Relaxed structures from a DFT study of O on As's site at the As core of the Frank partial of vacancy type in GaAs (F-43m)

They can include metastable forms and reference structures, such as a clean host or a free molecule. Learned potentials proposed many of the starting structures, and made any amorphous part.

The defect in the dipole's cell (As307Ga308O, charge -1), relaxed in r2SCAN:
616
Lattice="21.3215 -21.2769 -1.8854 20.0624 21.2769 1.9412 0 0 16.0337" pbc="T T T"
Ga 10.272 -3.615 -0.086
As 26.298 -8.589 0.049
Ga 28.545 -7.615 0.032
Ga 7.858 -6.633 0.031
As 21.711 -5.307 0.046
As 28.514 -5.205 0.035
Ga 24.014 -4.543 0.046
Ga 17.187 -4.32 0.042
As 7.909 -4.168 0.013
Ga 3.348 -2.958 0.024
As 24.105 -2.107 0.039
Ga 29.548 -1.697 0.039
Ga 26.368 -1.222 0.03
As 3.49 -0.474 0.032
As 19.104 -18.338 0.091
Ga 21.494 -17.578 0.095
As 21.585 -15.115 0.077
Ga 23.948 -14.343 0.077
Ga 16.943 -14.092 0.074
As 23.976 -11.877 0.062
As 16.999 -11.625 0.062
Ga 26.303 -11.051 0.059
Ga 19.348 -10.944 0.063
Ga 12.427 -10.385 0.068
As 19.381 -8.494 0.053
As 12.442 -7.928 0.07
Ga 21.706 -7.753 0.054
As 33.076 -7.476 0.061
Ga 14.804 -7.346 0.057
Ga 35.271 -6.273 0.073
As 14.829 -4.903 0.057
Ga 30.559 -3.882 0.051
As 35.279 -3.74 0.063
Ga 37.635 -2.852 0.063
As 17.241 -1.904 0.052
Ga 19.555 -1.165 0.053
As 37.707 -0.353 0.051
Ga 29.712 -10.63 2.049
As 8.965 -7.538 2.045
Ga 11.315 -6.925 2.042
As 25.157 -5.317 2.047
As 18.295 -5.177 2.047
Ga 20.611 -4.45 2.049
As 11.324 -4.433 2.025
Ga 27.416 -4.385 2.039
Ga 13.696 -3.919 2.023
As 4.504 -3.833 2.026
Ga 6.894 -3.152 2.02
As 20.689 -2.014 2.045
As 27.732 -1.952 2.037
As 13.624 -1.466 1.961
Ga 22.996 -1.247 2.045
Ga 16.056 -1.048 2.019
As 7.167 -0.65 1.999
As 34.065 -0.302 2.045
Ga 4.809 0.322 2.006
Ga 31.876 1 2.032
As 22.989 1.181 2.043
Ga 25.296 1.959 2.036
As 4.988 2.814 2.017
As 32.155 3.485 2.022
Ga 34.539 4.041 2.024
As 25.3 4.366 2.028
Ga 27.644 4.937 2.022
Ga 20.812 5.299 2.037
As 7.403 6.145 2.001
As 34.648 6.529 2.01
Ga 9.615 7.418 2.048
As 27.721 7.371 2.007
As 14.01 7.585 2.021
As 20.83 7.738 2.006
Ga 30.099 7.878 2.008
Ga 16.252 8.535 1.996
Ga 23.144 8.48 2.005
As 9.585 9.927 1.951
As 30.122 10.336 1.996
As 23.178 10.923 1.989
As 16.283 10.992 1.982
Ga 11.689 11.299 1.967
Ga 25.517 11.608 1.989
Ga 18.585 11.846 1.981
As 25.556 14.055 1.974
As 18.625 14.308 1.968
Ga 20.964 15.098 1.971
As 21.038 17.56 1.96
As 22.682 -18.405 2.103
Ga 17.937 -17.485 2.094
As 25.127 -15.15 2.083
As 18.061 -15.005 2.078
Ga 20.425 -14.275 2.08
Ga 27.483 -14.309 2.079
As 20.482 -11.811 2.066
As 27.492 -11.799 2.067
As 13.544 -11.321 2.061
Ga 22.823 -11.047 2.066
Ga 15.897 -10.702 2.063
As 22.848 -8.587 2.056
As 15.922 -8.249 2.054
As 29.766 -8.161 2.052
Ga 25.162 -7.771 2.054
Ga 18.272 -7.613 2.054
Ga 31.897 -6.792 2.063
As 31.892 -4.276 2.056
Ga 34.054 -2.937 2.059
Ga 38.949 0.458 2.051
As 16.116 1.338 2.081
Ga 18.419 2.101 2.062
Ga 7.426 3.577 2.078
As 18.521 4.524 2.051
Ga 13.873 5.156 2.058
As 11.573 4.387 2.344
As 19.967 20.88 3.946
Ga 12.436 -10.369 4.048
As 12.447 -7.911 4.021
Ga 14.804 -7.316 4.038
Ga 7.875 -6.59 4.05
As 14.82 -4.863 4.015
Ga 17.184 -4.301 4.042
Ga 3.351 -2.952 4.021
As 24.109 -2.111 4.05
As 17.228 -1.883 4.016
Ga 29.549 -1.694 4.023
Ga 19.547 -1.159 4.029
As 3.502 -0.471 3.992
Ga 1.163 0.401 3.992
As 30.536 0.507 4.041
Ga 35.358 0.522 4.039
As 26.4 1.154 4.048
O 13.011 1.393 4.002
Ga 21.843 2.022 4.034
As 8.701 2.612 4.044
As 35.615 3.056 4.032
Ga 3.758 3.65 3.996
As 28.735 4.127 4.044
As 21.912 4.456 4.041
Ga 31.122 4.49 4.038
Ga 24.218 5.199 4.047
Ga 17.34 5.288 4.04
As 10.866 6.749 4.01
As 31.208 6.949 4.016
Ga 33.572 7.494 4.016
As 24.268 7.63 4.007
As 17.391 7.735 4.006
Ga 12.752 8.262 3.997
Ga 26.608 8.29 3.99
Ga 19.691 8.559 4.008
As 12.894 10.707 3.982
As 26.643 10.725 3.987
As 19.729 11.014 3.988
Ga 29.017 11.275 3.996
Ga 15.113 11.771 3.982
Ga 22.056 11.789 3.99
As 22.111 14.248 3.976
As 15.148 14.252 3.967
Ga 24.465 14.972 3.98
Ga 17.459 15.132 3.968
As 17.501 17.602 3.956
Ga 19.868 18.403 3.958
As 19.106 -18.339 4.102
Ga 21.496 -17.581 4.107
As 21.581 -15.117 4.088
Ga 23.942 -14.345 4.086
Ga 16.943 -14.098 4.078
As 23.97 -11.879 4.073
As 17.001 -11.631 4.063
Ga 26.292 -11.047 4.069
Ga 19.35 -10.946 4.067
As 26.295 -8.584 4.064
As 19.384 -8.496 4.056
Ga 21.71 -7.755 4.058
Ga 28.529 -7.585 4.057
As 33.07 -7.446 4.082
Ga 35.27 -6.259 4.079
As 21.717 -5.309 4.051
As 28.504 -5.183 4.052
Ga 24.02 -4.546 4.052
As 7.937 -4.108 4.051
Ga 30.56 -3.878 4.058
As 35.278 -3.73 4.066
Ga 10.31 -3.537 4.123
Ga 37.634 -2.847 4.07
Ga 26.374 -1.228 4.05
Ga 12.76 -0.476 4.099
As 37.707 -0.349 4.055
Ga 8.216 0.178 4.12
As 19.537 1.271 4.059
Ga 14.83 2.027 4.059
Ga 11.499 2.782 4.131
As 15.053 4.433 4.052
As 10.397 -1.083 4.738
Ga 28.615 1.835 4.799
Ga 9.542 7.524 5.858
As 15.918 -8.257 6.033
As 8.974 -7.553 6.048
Ga 11.355 -7.056 6.048
As 18.29 -5.184 6.041
As 11.41 -4.622 6.028
Ga 20.606 -4.456 6.049
Ga 13.743 -3.972 6.034
As 4.472 -3.84 6.032
Ga 6.836 -3.143 6.049
As 20.66 -2.021 6.04
As 13.858 -1.526 6.044
Ga 22.974 -1.257 6.046
Ga 4.67 0.357 6.019
Ga 31.935 0.88 6.042
As 22.936 1.171 6.036
Ga 25.218 1.917 6.036
As 4.981 2.836 5.992
As 32.152 3.422 6.03
Ga 7.434 3.627 5.972
Ga 34.525 4.03 6.034
As 25.342 4.348 6.03
Ga 27.671 5.071 6.026
Ga 20.788 5.297 6.036
As 7.371 6.188 5.96
As 34.646 6.52 6.022
As 13.986 7.53 5.976
As 27.709 7.469 6.013
As 20.847 7.738 6.005
Ga 30.105 7.899 6.013
Ga 16.232 8.506 6.008
Ga 23.16 8.49 6.007
As 9.545 10.014 5.962
As 30.132 10.354 6.001
As 23.189 10.934 5.994
As 16.278 10.973 5.984
Ga 11.675 11.337 5.971
Ga 25.535 11.607 5.995
Ga 18.58 11.839 5.989
As 25.576 14.064 5.985
As 18.623 14.305 5.974
Ga 20.963 15.098 5.976
As 21.04 17.561 5.962
As 22.696 -18.403 6.114
Ga 17.932 -17.485 6.101
As 25.126 -15.146 6.099
As 18.058 -15.005 6.086
Ga 20.42 -14.274 6.087
Ga 27.486 -14.317 6.079
As 20.48 -11.811 6.074
As 27.481 -11.802 6.08
As 13.535 -11.3 6.065
Ga 22.819 -11.045 6.074
Ga 15.895 -10.707 6.058
Ga 29.677 -10.593 6.058
As 22.847 -8.586 6.065
As 29.76 -8.128 6.074
Ga 25.159 -7.766 6.066
Ga 18.268 -7.619 6.054
Ga 31.888 -6.762 6.08
As 25.159 -5.313 6.059
Ga 27.417 -4.378 6.062
As 31.887 -4.249 6.073
Ga 34.067 -2.941 6.07
As 27.755 -1.948 6.053
Ga 16.213 -1.033 6.063
As 6.925 -0.622 6.061
As 34.127 -0.326 6.054
Ga 38.957 0.457 6.06
As 16.057 1.363 6.096
Ga 18.383 2.113 6.053
As 18.484 4.536 6.058
Ga 13.89 5.084 6.08
As 12.137 3.398 6.413
As 10.394 -1.141 7.278
Ga 28.614 1.838 7.271
Ga 10.281 -3.579 7.928
Ga 8.338 0.232 7.933
As 10.664 6.9 7.909
Ga 14.814 -7.376 8.036
Ga 7.868 -6.622 8.048
As 14.847 -4.945 8.011
As 7.92 -4.152 8.027
Ga 3.351 -2.948 8.037
As 24.111 -2.109 8.048
Ga 26.374 -1.222 8.042
Ga 12.725 -0.56 8.011
As 3.492 -0.463 8.044
Ga 1.156 0.403 8.03
As 30.533 0.51 8.041
As 26.402 1.159 8.03
As 19.569 1.259 8.027
Ga 21.865 2.019 8.044
As 8.573 2.837 8.04
As 35.614 3.052 8.04
Ga 3.783 3.655 7.998
As 28.736 4.133 8.012
As 21.916 4.454 8.031
Ga 31.124 4.491 8.018
Ga 24.221 5.198 8.013
As 31.209 6.952 8.016
Ga 33.569 7.509 8.019
As 24.265 7.629 8.016
As 17.45 7.786 8.003
Ga 12.821 8.186 7.975
Ga 26.605 8.285 8.033
Ga 19.74 8.588 8.006
As 12.871 10.657 7.97
As 26.638 10.719 8.01
As 19.749 11.036 7.993
Ga 29.009 11.266 8.003
Ga 15.102 11.748 7.979
Ga 22.071 11.799 7.996
As 15.139 14.24 7.971
As 22.112 14.254 7.982
Ga 24.461 14.97 7.983
Ga 17.457 15.126 7.974
As 17.5 17.6 7.962
Ga 19.873 18.404 7.965
As 19.99 20.883 7.952
As 19.101 -18.338 8.107
Ga 21.49 -17.577 8.108
As 21.576 -15.114 8.097
Ga 23.934 -14.339 8.096
Ga 16.944 -14.093 8.087
As 23.963 -11.874 8.085
As 17 -11.627 8.067
Ga 26.284 -11.044 8.08
Ga 19.349 -10.946 8.075
Ga 12.427 -10.386 8.078
As 26.289 -8.581 8.076
As 19.382 -8.496 8.06
As 12.444 -7.929 8.075
Ga 21.707 -7.755 8.066
Ga 28.524 -7.586 8.083
As 33.072 -7.458 8.081
Ga 35.272 -6.266 8.088
As 21.715 -5.309 8.054
As 28.5 -5.182 8.078
Ga 24.017 -4.545 8.061
Ga 17.197 -4.332 8.052
Ga 30.554 -3.875 8.083
As 35.278 -3.735 8.08
Ga 37.634 -2.85 8.079
As 17.262 -1.917 8.07
Ga 29.546 -1.69 8.067
Ga 19.571 -1.171 8.062
As 37.707 -0.352 8.067
Ga 35.358 0.52 8.067
Ga 10.682 4.392 8.114
As 15.125 4.53 8.118
Ga 17.393 5.359 8.083
Ga 14.996 2.127 8.191
As 12.634 1.777 8.756
Ga 9.48 7.554 9.893
As 11.323 -4.468 10.033
Ga 13.736 -4.115 10.017
As 4.501 -3.831 10.039
Ga 6.89 -3.162 10.03
As 13.714 -1.722 9.982
As 7.165 -0.651 10.003
Ga 4.806 0.321 10.023
As 23.006 1.18 10.044
Ga 25.307 1.96 10.046
As 4.969 2.82 10.03
As 32.154 3.485 10.039
Ga 7.379 3.615 10.039
Ga 34.539 4.04 10.041
As 25.302 4.367 10.036
Ga 27.646 4.937 10.035
Ga 20.835 5.307 10.042
As 7.353 6.183 9.995
As 34.648 6.528 10.025
As 27.721 7.371 10.022
As 14.085 7.65 9.98
As 20.847 7.746 10.021
Ga 30.099 7.876 10.022
Ga 23.159 8.487 10.021
Ga 16.33 8.578 10.001
As 9.53 10.021 9.952
As 30.122 10.334 10.008
As 23.187 10.931 10.004
As 16.303 11.021 9.989
Ga 11.684 11.324 9.965
Ga 25.526 11.616 10.005
Ga 18.606 11.864 9.994
As 25.565 14.064 9.989
As 18.633 14.322 9.982
Ga 20.972 15.107 9.985
As 21.042 17.568 9.974
As 22.671 -18.407 10.118
Ga 17.935 -17.483 10.112
As 25.116 -15.149 10.103
As 18.057 -15.001 10.098
Ga 20.421 -14.274 10.102
Ga 27.463 -14.297 10.094
As 20.476 -11.81 10.086
As 27.476 -11.794 10.091
As 13.543 -11.325 10.073
Ga 22.815 -11.045 10.09
Ga 15.899 -10.716 10.071
Ga 29.699 -10.642 10.095
As 22.84 -8.585 10.077
As 15.926 -8.27 10.05
As 29.763 -8.171 10.089
Ga 25.152 -7.768 10.081
As 8.958 -7.559 10.058
Ga 18.274 -7.628 10.065
Ga 11.307 -6.952 10.051
Ga 31.896 -6.797 10.091
As 25.149 -5.314 10.072
As 18.305 -5.195 10.054
Ga 20.617 -4.458 10.06
Ga 27.405 -4.372 10.078
As 31.891 -4.28 10.082
Ga 34.054 -2.939 10.079
As 20.707 -2.022 10.051
As 27.724 -1.941 10.069
Ga 23.01 -1.248 10.056
Ga 16.092 -1.083 10.051
As 34.063 -0.302 10.063
Ga 38.946 0.457 10.069
Ga 31.873 1.001 10.051
As 16.276 1.306 10.068
Ga 18.538 2.092 10.058
As 18.552 4.521 10.052
Ga 13.985 5.255 10.143
As 11.564 4.729 10.582
As 12.802 1.428 11.312
As 10.842 6.843 11.776
As 12.446 -7.932 12.034
As 14.854 -4.965 12.032
Ga 3.346 -2.959 12.036
As 17.275 -1.923 12.024
Ga 29.545 -1.695 12.042
Ga 19.583 -1.174 12.042
Ga 12.708 -0.841 12.048
As 3.493 -0.477 12.003
Ga 1.155 0.397 12.008
Ga 21.892 2.02 12.05
Ga 15.064 2.092 12.002
As 35.614 3.055 12.05
Ga 3.74 3.651 12.012
As 21.93 4.455 12.049
As 31.205 6.946 12.032
Ga 33.569 7.491 12.031
As 24.27 7.63 12.025
As 17.435 7.774 12.023
Ga 12.885 8.253 11.966
Ga 26.608 8.285 12.007
Ga 19.73 8.585 12.027
As 12.886 10.693 11.979
As 26.639 10.718 12.003
As 19.743 11.034 12.005
Ga 29.013 11.259 12.01
Ga 15.122 11.76 11.993
Ga 22.068 11.799 12.006
As 15.145 14.242 11.98
As 22.115 14.256 11.992
Ga 24.468 14.973 11.995
Ga 17.46 15.126 11.985
As 17.498 17.597 11.972
Ga 19.866 18.4 11.974
As 19.963 20.878 11.961
As 19.104 -18.339 12.12
Ga 21.494 -17.581 12.128
As 21.583 -15.117 12.109
Ga 23.946 -14.346 12.115
Ga 16.939 -14.094 12.099
As 23.968 -11.879 12.097
As 16.994 -11.627 12.087
Ga 26.29 -11.052 12.102
Ga 19.344 -10.947 12.089
Ga 12.431 -10.384 12.062
As 26.29 -8.587 12.087
As 19.377 -8.497 12.078
Ga 21.702 -7.754 12.081
Ga 28.529 -7.598 12.091
As 33.077 -7.484 12.092
Ga 14.819 -7.389 12.059
Ga 7.85 -6.637 12.062
Ga 35.272 -6.275 12.098
As 21.709 -5.308 12.073
As 28.504 -5.193 12.079
Ga 24.01 -4.543 12.075
Ga 17.2 -4.338 12.055
As 7.893 -4.169 12.057
Ga 30.556 -3.88 12.082
Ga 10.264 -3.655 12.142
As 35.279 -3.742 12.081
Ga 37.634 -2.852 12.088
As 24.103 -2.107 12.073
Ga 26.365 -1.221 12.075
As 37.704 -0.352 12.072
Ga 8.23 0.093 12.129
As 30.532 0.506 12.06
Ga 35.355 0.52 12.057
As 26.389 1.16 12.073
As 19.606 1.255 12.068
As 8.563 2.588 12.06
As 28.731 4.123 12.061
As 15.19 4.483 12.079
Ga 31.119 4.488 12.055
Ga 24.23 5.2 12.06
Ga 17.448 5.342 12.054
Ga 11.068 2.917 12.161
As 10.343 -1.239 12.759
Ga 28.608 1.833 12.821
Ga 9.576 7.292 13.937
As 9.607 9.847 13.916
Ga 13.765 -4.089 14.04
As 4.46 -3.853 14.049
As 13.908 -1.681 13.982
Ga 16.234 -1.058 14.037
Ga 4.656 0.332 14.033
As 4.94 2.813 14.009
As 32.15 3.422 14.048
Ga 7.361 3.587 14.031
Ga 27.668 5.066 14.045
As 7.349 6.131 13.961
As 34.643 6.521 14.04
As 13.982 7.502 14.001
As 27.705 7.464 14.032
As 20.85 7.738 14.03
Ga 30.1 7.891 14.031
Ga 16.24 8.5 14.021
Ga 23.161 8.485 14.028
As 30.127 10.343 14.018
As 23.182 10.925 14.013
As 16.273 10.967 14.002
Ga 11.691 11.286 13.992
Ga 25.525 11.588 14.013
Ga 18.58 11.836 14.006
As 25.554 14.04 14.002
As 18.62 14.301 13.991
Ga 20.961 15.094 13.993
As 21.036 17.558 13.979
As 22.695 -18.405 14.133
Ga 17.932 -17.483 14.119
As 25.151 -15.154 14.116
As 18.057 -15.002 14.105
Ga 20.42 -14.274 14.108
Ga 27.527 -14.338 14.134
As 20.478 -11.81 14.095
As 27.505 -11.826 14.093
As 13.532 -11.301 14.085
Ga 22.817 -11.044 14.097
Ga 15.892 -10.707 14.093
Ga 29.751 -10.72 14.068
As 22.842 -8.584 14.085
As 15.914 -8.258 14.085
As 29.789 -8.224 14.065
Ga 25.154 -7.765 14.086
As 8.964 -7.573 14.065
Ga 18.265 -7.623 14.081
Ga 11.349 -7.093 14.066
Ga 31.894 -6.8 14.09
As 25.154 -5.312 14.078
As 18.288 -5.189 14.073
As 11.409 -4.672 14.053
Ga 20.602 -4.456 14.077
Ga 27.412 -4.375 14.078
As 31.893 -4.278 14.082
Ga 6.827 -3.176 14.06
Ga 34.068 -2.955 14.085
As 20.66 -2.021 14.073
As 27.746 -1.946 14.072
Ga 22.972 -1.254 14.073
As 6.911 -0.655 14.068
As 34.124 -0.333 14.07
Ga 38.955 0.455 14.077
Ga 31.933 0.879 14.059
As 22.931 1.173 14.078
As 16.156 1.342 14.055
Ga 25.213 1.919 14.069
Ga 18.458 2.1 14.052
Ga 34.523 4.031 14.052
As 25.338 4.348 14.053
As 18.535 4.529 14.07
Ga 14.019 5.054 14.113
Ga 20.824 5.297 14.053
As 12.094 3.439 14.334
As 10.371 -1.209 15.274
Ga 28.613 1.836 15.294
Ga 12.729 -0.572 15.78
Ga 8.317 0.19 15.942
Ga 1.157 0.4 16.047
As 8.532 2.773 16.044
Ga 3.782 3.648 16.035
As 28.734 4.132 16.032
Ga 31.123 4.491 16.037
Ga 24.218 5.194 16.04
As 10.718 6.76 15.991
As 31.207 6.95 16.035
Ga 33.567 7.508 16.038
As 24.26 7.624 16.039
As 17.431 7.788 16.031
Ga 12.821 8.14 16.024
Ga 19.725 8.587 16.026
As 12.872 10.622 15.997
As 26.63 10.709 16.029
As 19.74 11.032 16.013
Ga 29.002 11.251 16.022
Ga 15.097 11.732 16.005
Ga 22.063 11.793 16.014
As 15.138 14.226 15.99
As 22.102 14.246 16.001
Ga 24.451 14.957 16
Ga 17.454 15.118 15.994
As 17.5 17.594 15.98
Ga 19.872 18.4 15.984
As 19.988 20.88 15.971
As 30.533 0.506 16.058
Ga 35.357 0.518 16.081
As 26.399 1.159 16.057
As 19.534 1.265 16.085
Ga 21.84 2.019 16.087
Ga 15.045 2.12 16.085
As 35.613 3.052 16.056
Ga 10.677 4.201 16.145
As 15.19 4.516 16.14
As 21.913 4.452 16.065
Ga 17.437 5.365 16.078
Ga 26.6 8.277 16.053
As 12.649 1.809 16.153
